DFT results

With DFT (r2SCAN), we obtain for AsF6Rb in R-3m an energy spacing of the two uppermost valence bands of 0.00 eV.
Calculations on BeIn2S4 in I-42m with DFT (r2SCAN) yield an energy spacing of the two uppermost valence bands of 0.00 eV.
Calculations on alpha-PbO2-type O2Ti with DFT (r2SCAN) yield an energy spacing of the two uppermost valence bands of 0.00 eV.
Calculations on AuIn5Se8 in P-42m with r²SCAN+rVV10 yield an energy spacing of the two uppermost valence bands of 0.00 eV.